HgAg₂GeSSe₃ in Cm (+0.5% (001) biaxial strain) was studied in GGA-PBEsol, where its total energy per atom referenced to zero strain equals 0.164 meV atom⁻¹ and its average in-plane stress (tensile positive) equals 0.211 GPa. Within r²SCAN+SOC, Bi₆Zr₂HfCa₃ in C2/m is found to have a near-Fermi-level density of states (DOS, window half-width ≈ 0.4 eV) of 0.311 states/eV per atom.